First-principles data

a free-standing (111) film of 6 cation layers cut from cubic (fluorite, Fm-3m) CeO2, 1×2 cell, bare, doped with 1 Hf for Ce per 102 Å² cell, dopants in the second cation layer by one-shot HSE06 on r²SCAN+rVV10 orbitals and geometries (remark: the same calculation in r2SCAN+rVV10 missed its lab check) -> segregation energy from the film's middle (negative if favorable) -0.046 eV per Hf